Computed values

DFT (PBEsol) predicts that Nb5Mo3 (P4/mmm) has an E_form of -0.1 eV/atom.
r2SCAN meta-GGA predicts that Cd4ZnS4Se (R3m) has an E_form of -0.8 eV/atom.
PET-OMAD-S (machine-learned potential) gives NaHS (Pmc2_1) an E_form of -0.7 eV/atom. Measurements on NaHS (R-3m) find a formation enthalpy of -238.9 kJ/mol, or -0.8253 eV/atom (298.15 K).
DFT (PBEsol) predicts that Cs4IrS3O (P1) (remark: not the ground state) has an E_form of -0.9 eV/atom.
PET-OMAD-S (machine-learned potential) predicts that Pt5Au (P4/mmm) has an E_form of 0.0 eV/atom.
r2SCAN meta-GGA predicts that Ti4Fe2As3 (Amm2) has an E_form of -0.7 eV/atom.
rev-vdW-DF2 predicts that WMo4S5Se5 (Cm) has an E_form of -0.8 eV/atom.
r²SCAN+rVV10 gives IrPdNi4Ge4Si2 (I4mm) an E_form of -0.2 eV/atom.